Relaxed structures from a DFT study of Nb on Ni's site at the 1/2⟨110⟩ edge dislocation in Ni (Fm-3m)

They can include metastable forms and reference structures, such as a clean host or a free molecule. Learned potentials proposed many of the starting structures, and made any amorphous part.

The defect in the dipole's cell (NbNi743, net moment 474.3 μB), relaxed in RPBE with the first 504 atoms held:
744
Lattice="39.1815 0 0 0.065 24.6281 2.177 0 0 8.7077" pbc="T T T"
Ni 5.108 1.244 0.644
Ni 7.734 1.296 0.631
Ni 10.379 1.299 0.629
Ni 13.014 1.258 0.639
Ni 28.683 6.847 0.636
Ni 23.668 6.92 0.636
Ni 26.174 6.865 0.636
Ni 31.193 6.863 0.636
Ni 33.701 6.915 0.635
Ni 21.172 7.009 0.636
Ni 36.202 7.001 0.634
Ni 18.698 7.128 0.649
Ni 38.684 7.111 0.64
Ni 33.866 0.796 0.716
Ni 36.464 0.9 0.699
Ni 39.068 1.021 0.682
Ni 2.495 1.144 0.663
Ni 15.633 1.165 0.658
Ni 1.95 7.242 0.672
Ni 16.267 7.271 0.694
Ni 4.35 7.377 0.751
Ni 13.881 7.39 0.792
Ni 6.726 7.414 0.866
Ni 9.112 7.386 0.933
Ni 11.504 7.396 0.901
Ni 17.029 3.124 1.344
Ni 3.725 3.226 1.322
Ni 14.4 3.247 1.309
Ni 6.372 3.305 1.284
Ni 9.052 3.316 1.261
Ni 11.738 3.307 1.273
Ni 32.53 2.794 1.404
Ni 35.106 2.874 1.392
Ni 37.691 2.981 1.375
Ni 1.107 3.103 1.352
Ni 24.971 8.947 1.364
Ni 27.45 8.913 1.356
Ni 29.931 8.911 1.356
Ni 32.411 8.943 1.363
Ni 22.498 9.021 1.375
Ni 34.887 9.013 1.372
Ni 20.04 9.131 1.393
Ni 37.35 9.117 1.386
Ni 0.614 9.246 1.412
Ni 17.6 9.268 1.424
Ni 34.765 15.207 1.408
Ni 3.046 9.382 1.454
Ni 15.171 9.404 1.471
Ni 5.475 9.473 1.51
Ni 12.743 9.474 1.529
Ni 37.196 15.342 1.452
Ni 0.458 15.472 1.48
Ni 2.919 15.581 1.495
Ni 15.308 15.595 1.495
Ni 5.393 15.655 1.505
Ni 7.874 15.692 1.512
Ni 10.355 15.694 1.513
Ni 12.835 15.663 1.506
Ni 7.901 9.487 1.557
Ni 10.321 9.48 1.565
Ni 7.706 5.32 1.839
Ni 10.4 5.315 1.826
Ni 4.979 5.29 1.928
Ni 13.115 5.297 1.888
Ni 18.449 5.08 2.047
Ni 2.304 5.186 2.016
Ni 15.824 5.208 1.991
Ni 26.131 4.813 2.101
Ni 28.675 4.793 2.104
Ni 31.219 4.811 2.102
Ni 23.583 4.872 2.093
Ni 33.765 4.868 2.095
Ni 21.026 4.964 2.076
Ni 36.318 4.956 2.081
Ni 38.884 5.065 2.058
Ni 31.156 10.986 2.083
Ni 33.618 11.035 2.101
Ni 36.073 11.129 2.122
Ni 38.519 11.255 2.146
Ni 6.521 23.87 2.143
Ni 9.123 23.899 2.14
Ni 11.729 23.88 2.143
Ni 1.777 11.389 2.175
Ni 16.441 11.41 2.183
Ni 4.22 11.498 2.208
Ni 13.998 11.509 2.219
Ni 6.668 11.551 2.242
Ni 35.863 17.345 2.189
Ni 38.304 17.478 2.225
Ni 1.602 17.592 2.234
Ni 4.101 17.68 2.233
Ni 6.608 17.737 2.232
Ni 11.627 17.743 2.233
Ni 14.134 17.693 2.233
Ni 9.118 17.758 2.233
Ni 35.293 23.446 2.207
Ni 37.903 23.568 2.189
Ni 1.325 23.69 2.171
Ni 3.924 23.797 2.155
Ni 14.329 23.814 2.152
Ni 9.111 11.559 2.261
Ni 11.552 11.55 2.251
Ni 1.19 1.083 2.85
Ni 3.801 1.199 2.83
Ni 14.324 1.217 2.825
Ni 6.419 1.277 2.813
Ni 9.055 1.302 2.806
Ni 11.7 1.285 2.81
Ni 29.938 6.85 2.813
Ni 24.92 6.888 2.813
Ni 27.428 6.852 2.813
Ni 32.447 6.885 2.813
Ni 22.418 6.961 2.812
Ni 34.953 6.954 2.812
Ni 19.931 7.065 2.817
Ni 37.446 7.053 2.812
Ni 0.732 7.174 2.829
Ni 17.476 7.196 2.843
Ni 34.812 13.142 2.85
Ni 35.164 0.845 2.885
Ni 37.765 0.959 2.868
Ni 3.156 7.313 2.882
Ni 15.07 7.342 2.914
Ni 37.253 13.266 2.881
Ni 0.512 13.399 2.909
Ni 2.961 13.516 2.931
Ni 15.26 13.531 2.935
Ni 5.305 19.762 2.947
Ni 7.85 19.805 2.942
Ni 10.393 19.809 2.942
Ni 12.938 19.773 2.947
Ni 5.539 7.412 2.986
Ni 12.693 7.405 3.028
Ni 5.42 13.593 2.951
Ni 7.882 13.627 2.967
Ni 10.342 13.628 2.97
Ni 12.802 13.6 2.956
Ni 36.792 19.465 3.01
Ni 0.195 19.583 2.977
Ni 2.755 19.685 2.958
Ni 7.917 7.398 3.088
Ni 10.31 7.385 3.107
Ni 7.709 3.316 3.446
Ni 10.396 3.313 3.439
Ni 38.988 3.041 3.541
Ni 18.335 3.058 3.535
Ni 2.413 3.166 3.515
Ni 15.718 3.189 3.505
Ni 5.044 3.275 3.48
Ni 13.074 3.287 3.467
Ni 26.21 8.926 3.536
Ni 28.69 8.908 3.532
Ni 31.171 8.923 3.536
Ni 23.733 8.979 3.546
Ni 33.65 8.973 3.544
Ni 31.243 2.767 3.585
Ni 33.817 2.83 3.576
Ni 36.397 2.925 3.561
Ni 21.267 9.072 3.56
Ni 36.121 9.061 3.555
Ni 18.818 9.197 3.583
Ni 38.576 9.179 3.574
Ni 1.832 9.315 3.608
Ni 16.385 9.34 3.623
Ni 35.98 15.273 3.609
Ni 38.416 15.409 3.645
Ni 3.975 21.765 3.647
Ni 6.55 21.832 3.638
Ni 11.697 21.841 3.638
Ni 14.274 21.78 3.647
Ni 9.123 21.859 3.636
Ni 4.26 9.437 3.658
Ni 13.957 9.45 3.677
Ni 6.689 9.487 3.714
Ni 9.111 9.482 3.743
Ni 11.531 9.481 3.729
Ni 1.686 15.53 3.666
Ni 4.155 15.623 3.677
Ni 14.072 15.634 3.678
Ni 6.633 15.678 3.686
Ni 9.115 15.697 3.69
Ni 11.595 15.683 3.687
Ni 35.373 21.423 3.711
Ni 37.983 21.548 3.684
Ni 1.394 21.666 3.663
Ni 9.055 5.318 4.001
Ni 11.751 5.312 4.023
Ni 6.346 5.315 4.052
Ni 14.48 5.262 4.12
Ni 19.742 5.019 4.241
Ni 37.598 5.008 4.248
Ni 0.997 5.125 4.218
Ni 17.145 5.144 4.201
Ni 3.63 5.245 4.156
Ni 24.858 4.838 4.275
Ni 27.404 4.798 4.28
Ni 29.947 4.797 4.28
Ni 32.491 4.835 4.277
Ni 22.306 4.915 4.263
Ni 35.04 4.909 4.266
Ni 32.387 11.005 4.269
Ni 34.847 11.077 4.288
Ni 37.297 11.19 4.31
Ni 0.557 11.322 4.337
Ni 17.661 11.343 4.344
Ni 34.66 17.274 4.329
Ni 2.625 23.747 4.339
Ni 5.222 23.839 4.325
Ni 15.63 23.765 4.337
Ni 7.821 23.89 4.318
Ni 10.426 23.895 4.318
Ni 13.029 23.852 4.323
Ni 2.998 11.449 4.368
Ni 5.444 11.532 4.402
Ni 12.774 11.536 4.413
Ni 15.22 11.467 4.377
Ni 7.89 11.559 4.431
Ni 10.331 11.557 4.436
Ni 37.078 17.414 4.389
Ni 0.359 17.538 4.409
Ni 2.849 17.64 4.411
Ni 5.354 17.713 4.409
Ni 12.881 17.723 4.41
Ni 7.863 17.752 4.409
Ni 10.373 17.755 4.41
Ni 33.986 23.393 4.394
Ni 36.598 23.506 4.375
Ni 39.206 23.63 4.357
Ni 39.068 1.021 5.036
Ni 2.495 1.144 5.017
Ni 5.109 1.244 4.998
Ni 15.633 1.165 5.012
Ni 7.734 1.296 4.985
Ni 10.379 1.299 4.983
Ni 13.014 1.258 4.993
Ni 28.683 6.847 4.99
Ni 23.668 6.92 4.989
Ni 26.174 6.865 4.99
Ni 31.193 6.863 4.99
Ni 33.701 6.915 4.989
Ni 21.172 7.009 4.99
Ni 36.202 7.001 4.988
Ni 18.698 7.128 5.003
Ni 38.684 7.111 4.994
Ni 1.95 7.242 5.026
Ni 16.267 7.271 5.048
Ni 33.589 13.097 5.01
Ni 36.033 13.2 5.043
Ni 33.866 0.796 5.069
Ni 36.464 0.9 5.053
Ni 4.35 7.376 5.105
Ni 13.881 7.39 5.146
Ni 38.473 13.333 5.073
Ni 1.735 13.461 5.097
Ni 4.189 13.56 5.118
Ni 6.651 13.615 5.137
Ni 9.112 13.63 5.148
Ni 11.572 13.618 5.142
Ni 14.032 13.571 5.123
Ni 1.477 19.636 5.143
Ni 4.031 19.727 5.128
Ni 14.212 19.741 5.128
Ni 6.578 19.788 5.12
Ni 9.122 19.812 5.119
Ni 11.665 19.796 5.121
Ni 6.726 7.414 5.22
Ni 35.48 19.403 5.214
Ni 38.089 19.525 5.168
Ni 9.112 7.386 5.287
Ni 11.504 7.395 5.255
Ni 6.372 3.305 5.638
Ni 9.051 3.316 5.615
Ni 11.738 3.307 5.626
Ni 35.106 2.874 5.746
Ni 37.691 2.981 5.728
Ni 1.107 3.103 5.706
Ni 17.029 3.124 5.698
Ni 3.725 3.226 5.675
Ni 14.4 3.247 5.663
Ni 24.971 8.947 5.717
Ni 27.45 8.913 5.71
Ni 29.931 8.911 5.71
Ni 32.411 8.943 5.716
Ni 22.498 9.021 5.729
Ni 34.887 9.013 5.726
Ni 20.04 9.131 5.746
Ni 37.35 9.117 5.739
Ni 32.53 2.794 5.758
Ni 0.614 9.246 5.765
Ni 17.6 9.268 5.778
Ni 3.046 9.382 5.808
Ni 15.171 9.404 5.825
Ni 34.765 15.207 5.761
Ni 37.196 15.342 5.806
Ni 0.458 15.472 5.834
Ni 2.919 15.581 5.849
Ni 15.308 15.595 5.849
Ni 0.1 21.609 5.85
Ni 2.686 21.719 5.832
Ni 5.263 21.803 5.819
Ni 12.985 21.815 5.818
Ni 7.837 21.851 5.813
Ni 10.41 21.855 5.814
Ni 5.475 9.473 5.864
Ni 7.901 9.487 5.911
Ni 10.321 9.48 5.919
Ni 12.743 9.474 5.883
Ni 5.393 15.655 5.858
Ni 7.874 15.692 5.866
Ni 10.355 15.694 5.867
Ni 12.835 15.663 5.86
Ni 36.681 21.485 5.874
Ni 7.706 5.32 6.193
Ni 10.4 5.315 6.18
Ni 13.115 5.297 6.241
Ni 15.824 5.208 6.345
Ni 4.98 5.29 6.282
Ni 23.583 4.872 6.447
Ni 33.765 4.868 6.449
Ni 21.026 4.964 6.43
Ni 36.318 4.956 6.435
Ni 18.449 5.08 6.401
Ni 38.884 5.065 6.412
Ni 2.304 5.186 6.37
Ni 31.156 10.986 6.437
Ni 26.131 4.813 6.455
Ni 28.675 4.793 6.458
Ni 31.219 4.811 6.456
Ni 33.618 11.035 6.455
Ni 36.073 11.129 6.476
Ni 38.519 11.255 6.5
Ni 1.777 11.389 6.529
Ni 16.441 11.41 6.537
Ni 35.863 17.345 6.543
Ni 37.903 23.568 6.542
Ni 1.325 23.69 6.525
Ni 3.924 23.797 6.508
Ni 14.329 23.814 6.506
Ni 6.521 23.87 6.497
Ni 9.123 23.899 6.494
Ni 11.729 23.88 6.496
Ni 4.22 11.498 6.562
Ni 13.998 11.509 6.572
Ni 6.668 11.551 6.596
Ni 9.111 11.559 6.614
Ni 11.552 11.55 6.605
Ni 38.304 17.478 6.579
Ni 1.602 17.592 6.588
Ni 4.101 17.68 6.587
Ni 6.608 17.737 6.586
Ni 11.627 17.743 6.587
Ni 14.134 17.693 6.587
Ni 9.118 17.758 6.587
Ni 35.293 23.446 6.561
Ni 35.164 0.845 7.239
Ni 37.765 0.959 7.222
Ni 1.19 1.083 7.204
Ni 3.801 1.199 7.184
Ni 14.324 1.217 7.179
Ni 6.419 1.277 7.167
Ni 9.056 1.302 7.16
Ni 11.699 1.285 7.164
Ni 29.938 6.85 7.167
Ni 24.92 6.888 7.167
Ni 27.428 6.852 7.167
Ni 32.447 6.885 7.167
Ni 22.418 6.961 7.166
Ni 34.953 6.954 7.166
Ni 19.931 7.065 7.171
Ni 37.446 7.053 7.167
Ni 0.732 7.174 7.183
Ni 17.476 7.196 7.197
Ni 3.156 7.313 7.236
Ni 34.812 13.142 7.204
Ni 37.253 13.266 7.235
Ni 15.07 7.342 7.268
Ni 5.539 7.412 7.34
Ni 0.512 13.399 7.263
Ni 2.961 13.516 7.285
Ni 15.26 13.531 7.289
Ni 5.42 13.593 7.305
Ni 7.882 13.627 7.321
Ni 10.342 13.628 7.324
Ni 12.802 13.6 7.31
Ni 0.195 19.583 7.331
Ni 2.755 19.685 7.312
Ni 5.305 19.762 7.3
Ni 7.85 19.805 7.296
Ni 10.393 19.809 7.296
Ni 12.938 19.773 7.301
Ni 7.917 7.398 7.442
Ni 12.694 7.405 7.382
Ni 36.792 19.465 7.364
Ni 10.31 7.385 7.461
Ni 5.044 3.275 7.834
Ni 7.709 3.316 7.8
Ni 10.396 3.314 7.793
Ni 13.074 3.287 7.821
Ni 31.243 2.767 7.939
Ni 33.817 2.83 7.93
Ni 36.397 2.925 7.915
Ni 38.988 3.041 7.895
Ni 18.335 3.058 7.889
Ni 2.413 3.167 7.869
Ni 15.718 3.19 7.859
Ni 26.21 8.926 7.89
Ni 28.69 8.908 7.886
Ni 31.171 8.923 7.89
Ni 23.733 8.979 7.9
Ni 33.65 8.973 7.898
Ni 21.267 9.072 7.914
Ni 36.121 9.061 7.909
Ni 18.818 9.197 7.937
Ni 38.576 9.179 7.928
Ni 1.832 9.315 7.962
Ni 16.385 9.34 7.977
Ni 4.26 9.437 8.012
Ni 13.957 9.45 8.031
Ni 35.98 15.273 7.963
Ni 38.416 15.409 7.999
Ni 1.686 15.53 8.02
Ni 4.155 15.623 8.031
Ni 14.072 15.634 8.032
Ni 6.633 15.678 8.04
Ni 9.115 15.697 8.045
Ni 11.595 15.683 8.042
Ni 37.984 21.548 8.038
Ni 1.394 21.666 8.017
Ni 3.975 21.765 8.001
Ni 6.55 21.832 7.992
Ni 11.697 21.841 7.992
Ni 14.274 21.78 8.001
Ni 9.123 21.859 7.99
Ni 6.689 9.487 8.068
Ni 9.111 9.482 8.098
Ni 11.531 9.481 8.083
Ni 35.373 21.423 8.065
Ni 6.346 5.315 8.406
Ni 9.054 5.318 8.355
Ni 11.751 5.312 8.377
Ni 3.63 5.245 8.51
Ni 14.48 5.262 8.474
Ni 24.858 4.838 8.629
Ni 27.404 4.798 8.634
Ni 29.947 4.797 8.635
Ni 32.491 4.835 8.631
Ni 22.306 4.915 8.617
Ni 35.04 4.909 8.62
Ni 19.742 5.019 8.595
Ni 37.598 5.008 8.602
Ni 0.997 5.125 8.572
Ni 17.145 5.144 8.556
Ni 32.387 11.005 8.623
Ni 34.847 11.077 8.642
Ni 37.297 11.19 8.664
Ni 0.557 11.322 8.691
Ni 17.661 11.343 8.698
Ni 2.998 11.449 8.722
Ni 15.22 11.467 8.731
Ni 34.66 17.274 8.683
Ni 37.078 17.414 8.743
Ni 33.986 23.393 8.749
Ni 36.598 23.506 8.729
Ni 39.206 23.63 8.711
Ni 2.625 23.747 8.694
Ni 5.222 23.839 8.679
Ni 15.63 23.765 8.691
Ni 7.821 23.89 8.672
Ni 10.426 23.895 8.672
Ni 13.029 23.852 8.677
Ni 5.444 11.532 8.757
Ni 12.774 11.536 8.767
Ni 7.89 11.559 8.785
Ni 10.331 11.557 8.79
Ni 0.359 17.538 8.763
Ni 2.85 17.64 8.765
Ni 5.354 17.713 8.763
Ni 12.881 17.723 8.764
Ni 7.863 17.752 8.763
Ni 10.373 17.755 8.764
Ni 33.589 13.097 9.364
Ni 36.033 13.2 9.397
Ni 38.473 13.333 9.427
Ni 1.735 13.461 9.452
Ni 4.189 13.56 9.472
Ni 6.651 13.615 9.491
Ni 9.112 13.63 9.502
Ni 11.572 13.618 9.496
Ni 14.032 13.571 9.477
Ni 38.089 19.525 9.522
Ni 1.477 19.636 9.497
Ni 4.031 19.727 9.482
Ni 14.212 19.741 9.482
Ni 6.578 19.788 9.475
Ni 9.121 19.812 9.473
Ni 11.665 19.796 9.475
Ni 35.48 19.403 9.569
Ni 36.681 21.485 10.228
Ni 0.1 21.609 10.204
Ni 2.686 21.719 10.186
Ni 5.263 21.803 10.173
Ni 12.985 21.815 10.173
Ni 7.837 21.851 10.168
Ni 10.41 21.855 10.168
Ni 26.062 0.734 0.719
Ni 28.676 0.718 0.73
Ni 31.272 0.732 0.726
Ni 23.46 0.805 0.709
Ni 20.851 0.919 0.698
Ni 18.245 1.041 0.678
Ni 24.807 2.798 1.401
Ni 27.382 2.754 1.407
Ni 29.957 2.754 1.409
Ni 22.227 2.883 1.388
Ni 19.636 2.995 1.37
Ni 25.068 15.112 1.351
Ni 32.335 15.126 1.352
Ni 22.633 15.194 1.403
Ni 20.208 15.355 1.451
Ni 17.767 15.489 1.479
Ni 28.701 17.22 1.93
Ni 26.309 17.211 1.979
Ni 31.089 17.189 1.993
Ni 23.774 11.037 2.104
Ni 26.235 10.987 2.084
Ni 28.695 10.974 2.075
Ni 21.32 11.137 2.126
Ni 23.909 17.158 2.121
Ni 33.466 17.216 2.104
Ni 18.879 11.273 2.152
Ni 21.539 17.356 2.186
Ni 19.103 17.493 2.223
Ni 16.628 17.608 2.232
Ni 27.44 23.339 2.245
Ni 30.059 23.313 2.237
Ni 24.774 23.363 2.22
Ni 32.682 23.354 2.227
Ni 22.132 23.48 2.211
Ni 19.534 23.587 2.186
Ni 16.929 23.711 2.169
Ni 16.939 1.104 2.846
Ni 27.478 13.049 2.788
Ni 29.919 13.045 2.788
Ni 25.034 13.063 2.817
Ni 32.365 13.066 2.815
Ni 27.361 0.711 2.899
Ni 29.973 0.716 2.907
Ni 24.76 0.762 2.888
Ni 32.57 0.759 2.899
Ni 22.161 0.852 2.878
Ni 19.551 0.976 2.866
Ni 22.586 13.141 2.853
Ni 20.148 13.279 2.883
Ni 17.708 13.417 2.911
Ni 20.615 19.48 3.005
Ni 18.039 19.601 2.977
Ni 15.484 19.701 2.958
Ni 23.241 19.337 3.1
Ni 34.153 19.347 3.076
Ni 26.092 19.304 3.234
Ni 28.754 19.291 3.214
Ni 31.443 19.287 3.177
Ni 26.277 15.123 3.501
Ni 28.699 15.123 3.476
Ni 31.121 15.115 3.503
Ni 28.668 2.746 3.585
Ni 23.518 2.836 3.572
Ni 26.095 2.77 3.581
Ni 20.934 2.934 3.556
Ni 23.852 15.13 3.574
Ni 33.55 15.156 3.557
Ni 21.426 15.281 3.607
Ni 18.991 15.425 3.644
Ni 16.54 15.546 3.665
Ni 24.705 21.31 3.729
Ni 32.744 21.322 3.747
Ni 22.051 21.435 3.711
Ni 19.444 21.567 3.684
Ni 16.853 21.685 3.663
Ni 27.42 21.307 3.786
Ni 30.085 21.294 3.779
Ni 27.505 17.222 4.116
Ni 29.899 17.208 4.129
Ni 25.119 17.198 4.202
Ni 32.278 17.188 4.224
Ni 25.004 11.007 4.271
Ni 27.465 10.978 4.253
Ni 29.926 10.975 4.253
Ni 22.546 11.081 4.292
Ni 20.099 11.204 4.315
Ni 22.739 17.27 4.336
Ni 20.329 17.428 4.388
Ni 17.871 17.554 4.407
Ni 15.383 17.654 4.41
Ni 26.088 23.319 4.395
Ni 28.744 23.312 4.421
Ni 31.373 23.326 4.412
Ni 23.462 23.395 4.38
Ni 20.84 23.521 4.375
Ni 18.231 23.65 4.355
Ni 20.859 0.911 5.048
Ni 18.247 1.04 5.032
Ni 28.7 13.043 4.96
Ni 31.142 13.05 4.976
Ni 23.809 13.092 5.017
Ni 26.257 13.053 4.976
Ni 21.367 13.209 5.045
Ni 26.061 0.732 5.074
Ni 28.664 0.705 5.078
Ni 31.271 0.731 5.081
Ni 23.461 0.803 5.063
Ni 18.929 13.35 5.074
Ni 16.486 13.479 5.1
Ni 16.762 19.654 5.143
Ni 21.904 19.411 5.217
Ni 19.326 19.543 5.168
Ni 24.647 19.309 5.311
Ni 32.801 19.306 5.305
Ni 27.448 19.29 5.402
Ni 30.089 19.286 5.387
Ni 22.227 2.882 5.741
Ni 19.637 2.994 5.723
Ni 25.068 15.129 5.708
Ni 27.495 15.117 5.657
Ni 29.912 15.117 5.661
Ni 32.336 15.126 5.706
Ni 24.807 2.798 5.754
Ni 27.382 2.753 5.76
Ni 29.955 2.751 5.762
Ni 22.637 15.209 5.766
Ni 20.209 15.355 5.805
Ni 17.768 15.489 5.833
Ni 18.147 21.628 5.85
Ni 15.562 21.736 5.831
Ni 26.046 21.29 5.922
Ni 31.418 21.299 5.943
Ni 23.38 21.368 5.89
Ni 34.062 21.366 5.905
Ni 20.749 21.502 5.875
Ni 28.748 21.298 5.967
Ni 26.32 17.194 6.314
Ni 28.705 17.216 6.289
Ni 31.092 17.191 6.346
Ni 26.235 10.986 6.436
Ni 28.696 10.972 6.428
Ni 23.938 17.22 6.442
Ni 23.774 11.037 6.458
Ni 21.32 11.138 6.479
Ni 18.878 11.272 6.505
Ni 33.467 17.216 6.458
Ni 21.547 17.355 6.547
Ni 19.536 23.585 6.541
Ni 16.929 23.71 6.523
Ni 19.107 17.494 6.579
Ni 16.63 17.608 6.586
Ni 27.402 23.304 6.585
Ni 30.059 23.312 6.595
Ni 24.775 23.368 6.555
Ni 32.682 23.353 6.581
Ni 22.157 23.454 6.555
Ni 27.483 13.036 7.139
Ni 29.921 13.044 7.142
Ni 24.761 0.764 7.246
Ni 22.159 0.857 7.233
Ni 19.553 0.975 7.217
Ni 16.94 1.104 7.199
Ni 22.584 13.141 7.206
Ni 25.034 13.062 7.17
Ni 32.366 13.066 7.169
Ni 20.146 13.276 7.236
Ni 27.365 0.717 7.254
Ni 29.968 0.712 7.256
Ni 32.569 0.759 7.253
Ni 17.708 13.417 7.265
Ni 18.041 19.6 7.33
Ni 15.485 19.701 7.311
Ni 34.154 19.347 7.429
Ni 23.267 19.356 7.413
Ni 20.623 19.48 7.369
Ni 26.033 19.28 7.508
Ni 31.442 19.288 7.531
Ni 28.753 19.287 7.58
Ni 26.294 15.087 7.847
Ni 28.704 15.122 7.831
Ni 28.67 2.749 7.938
Ni 23.518 2.836 7.926
Ni 26.095 2.771 7.935
Ni 20.933 2.937 7.91
Ni 23.846 15.143 7.91
Ni 31.123 15.116 7.857
Ni 33.551 15.157 7.911
Ni 21.419 15.275 7.961
Ni 18.989 15.425 7.998
Ni 16.539 15.546 8.019
Ni 19.446 21.566 8.039
Ni 16.853 21.685 8.017
Ni 24.712 21.34 8.082
Ni 27.381 21.284 8.126
Ni 30.084 21.292 8.134
Ni 32.745 21.322 8.101
Ni 22.067 21.432 8.061
Ni 25.131 17.137 8.527
Ni 27.499 17.218 8.472
Ni 29.898 17.207 8.484
Ni 25.004 11.005 8.624
Ni 27.466 10.974 8.608
Ni 29.925 10.976 8.608
Ni 22.546 11.081 8.646
Ni 32.278 17.189 8.579
Ni 20.098 11.201 8.669
Ni 22.75 17.274 8.682
Ni 20.333 17.429 8.743
Ni 23.464 23.406 8.741
Ni 20.846 23.519 8.724
Ni 18.232 23.649 8.709
Ni 17.871 17.553 8.76
Ni 15.382 17.653 8.763
Ni 26.091 23.332 8.759
Ni 28.729 23.302 8.764
Ni 31.372 23.325 8.766
Ni 26.258 13.046 9.331
Ni 28.699 13.045 9.315
Ni 31.142 13.051 9.331
Ni 23.809 13.093 9.365
Ni 21.364 13.203 9.398
Ni 18.928 13.35 9.428
Ni 16.485 13.479 9.454
Ni 19.31 19.541 9.519
Ni 16.757 19.654 9.496
Ni 21.924 19.419 9.564
Nb 24.683 19.288 9.697
Ni 27.423 19.297 9.746
Ni 30.11 19.285 9.737
Ni 32.808 19.308 9.657
Ni 27.489 15.124 10.01
Ni 29.91 15.117 10.016
Ni 20.745 21.503 10.225
Ni 18.145 21.629 10.204
Ni 15.561 21.737 10.185
Ni 26.083 21.331 10.308
Ni 28.747 21.297 10.31
Ni 31.421 21.3 10.297
Ni 23.359 21.395 10.261
Ni 34.064 21.367 10.259
